crystal  symmetry  case  functional  remark  result
alpha-quartz GeO2  P3121  N_O, M_tot = 2 μ_B at q = +1, M_tot = 1 μ_B at q = 0  HISS  the same atoms are lower as another defect; such values missed their lab check  Franck–Condon shift d_FC in charge state +1, from the geometry of charge state 0 1.57 eV; Huang–Rhys S of the final charge state +1 after a vertical transition at the geometry of charge state 0 54; 1D effective phonon energy ħΩ, charge +1, +1/0 CCD 25 meV; Franck–Condon shift d_FC in charge state 0, from the geometry of charge state +1 1.82 eV; Huang–Rhys S of the final charge state 0 after a vertical transition at the geometry of charge state +1 57; 1D effective phonon energy ħΩ, charge 0, +1/0 CCD 28 meV
4H-SiC  P63mc  Al on C's site, on the quasi-cubic site of C, net spin 1 μB at charge +2 and 2 μB at charge +1, in a metastable form at charge +1  DFT (r2SCAN)  the same atoms are lower as another defect; a lower electronic state was found; the spin is unsure; such values missed their lab check  Franck–Condon shift d_FC in charge state +2, from the geometry of charge state +1 0.56 eV; Huang–Rhys S of the final charge state +2 after a vertical transition at the geometry of charge state +1 15; 1D effective phonon energy ħΩ, charge +2, +2/+1 CCD 34 meV; Franck–Condon shift d_FC in charge state +1, from the geometry of charge state +2 0.99 eV; Huang–Rhys S of the final charge state +1 after a vertical transition at the geometry of charge state +2 35; 1D effective phonon energy ħΩ, charge +1, +2/+1 CCD 26 meV